Simulation summary

Calculations on CdP4 (010) (space group P21/c, no. 14) (slab thickness = 10.2 Å) with revPBE+D3(BJ) (remark: doubtful: the cells may differ in a second way, such as a distortion that only some of them made, so their differences needn't come from the stated change) yield an ionization potential of 4.62 eV.

Calculations on NiAs-type SnAu (11-20) (slab thickness = 6.5 Å) with DFT-PBEsol yield a density of states within about 0.2 eV of the Fermi level of 0.709 states/eV per atom.

Calculations on a phosphorus-on-oxygen substitution in Si2N2O (space group Cmc21, no. 36) (x_P = 25%) with DFT-PBEsol yield a net spin moment of the cell of 1 μB and a largest spin moment on one atom of 0.343 μB.

With DFT (LDA), we obtain for Al2Ga3InAs2Sb4 (space group C2, no. 5) (remark: doubtful: it includes the strain energy of another functional's geometry) an energy of mixing from In2AlAsSb2 and Ga2AlAsSb2 in the F222 structure of 4.035 meV/atom.